At the r2SCAN+rVV10 level, a free-standing (110) slab of tetragonal (P42/nmc) Hf0.5Zr0.5O2 with 6 cation layers (indexed on a 3.6 × 3.6 × 5.2 Å cell, Hf and Zr in alternate planes, with 1 × (O replaced by 2 Cl) on each face per 26 Å² cell) (remark: not checked against measurements; the film left that phase as it relaxed, and what it became depends on the search) shows a mean bond length of Cl bound to 1 cation (at the face with the lower vacuum level) of 2.39 Å, a mean Bader charge of Cl bound to 1 cation (at the face with the lower vacuum level) of -0.59 e, an average bond length of 2-fold coordinated Cl at the surface with the lower vacuum level of 2.55 Å, a Bader charge averaged over Cl sites bound to 2 cations on the face of lower vacuum level of -0.67 e, an average bond length of 2-fold coordinated O at the surface with the lower vacuum level of 1.93 Å and a Bader charge averaged over O sites bound to 2 cations on the face of lower vacuum level of -1.16 e.